DFT results

KHf4Ta2N9 (C2/m)
functional: DFT-r2SCAN
net magnetic moment μ: 0.0 μB per atom

Cs7SbTe2 (P2/m, monoclinic)
functional: r2SCAN+rVV10
net magnetic moment μ: 0.0 μB per atom

Mo6SnSe8 Chevrel phase
functional: DFT-r2SCAN
net magnetic moment μ: 0.0 μB per atom

InCd3MgLiO6 (Fdd2, orthorhombic)
functional: DFT-r2SCAN
net magnetic moment μ: 0.0 μB per atom

H6Si2C2O3 (P321, trigonal)
functional: r2SCAN+rVV10
net magnetic moment μ: 0.0 μB per atom

Ti7Si3N9 (P3m1, trigonal)
functional: DFT-r2SCAN
net magnetic moment μ: 0.0 μB per atom

InCsTe2 (C2/c, monoclinic)
functional: r2SCAN+rVV10
net magnetic moment μ: 0.0 μB per atom

Ti2MgN3 (P6_3/mcm, hexagonal)
functional: DFT-r2SCAN
net magnetic moment μ: 0.0 μB per atom

MgCuLiSiS4 (Pc, monoclinic)
functional: r2SCANh
net magnetic moment μ: 0.0 μB per atom

Li6TeS2 (Immm)
functional: DFT-HSE06
net magnetic moment μ: 0.0 μB per atom

Ba4ZrAs4 (P42/nmc)
functional: r2SCAN+rVV10
net magnetic moment μ: 0.0 μB per atom

Sn27CdO42 (R3, rhombohedral)
functional: rev-vdW-DF2
net magnetic moment μ: 0.0 μB per atom

Zr16Li31N31 (Cm, monoclinic)
functional: DFT-r2SCAN
net magnetic moment μ: 0.0 μB per atom

TaRbI2Br4 (Ama2, orthorhombic)
functional: r2SCAN+rVV10
net magnetic moment μ: 0.0 μB per atom

Cu2ZnSiS4 (P-421m)
functional: DFT-r2SCAN
net magnetic moment μ: 0.0 μB per atom

ordered Cs1.5K1.5Ba2TaO6 (Cm, monoclinic)
functional: r2SCAN+rVV10
net magnetic moment μ: 0.0 μB per atom

Ga3Ta (I4/mmm, tetragonal)
functional: r2SCAN+rVV10
net magnetic moment μ: 0.0 μB per atom

WSc4Y2N8 (C2/m, monoclinic)
functional: DFT-r2SCAN
net magnetic moment μ: 0.0 μB per atom

Zr3Y4N8 (P4_132, cubic)
functional: DFT-r2SCAN
net magnetic moment μ: 0.0 μB per atom

CuTaWO6 (P-421m)
functional: r2SCAN+U
net magnetic moment μ: 0.0 μB per atom

Ruddlesden-Popper strontium orthotitanate (I4/mmm, tetragonal)
functional: r2SCAN+rVV10
net magnetic moment μ: 0.0 μB per atom

Al4CON2 (I-42m)
functional: DFT-r2SCAN
net magnetic moment μ: 0.0 μB per atom

Y2GaGe (Cmcm)
functional: DFT-r2SCAN
net magnetic moment μ: 0.0 μB per atom

Sc2BaOTe2 (P4/mmm, tetragonal)
functional: DFT-r2SCAN
remark: the magnetic order is undecided
net magnetic moment μ: 0.0 μB per atom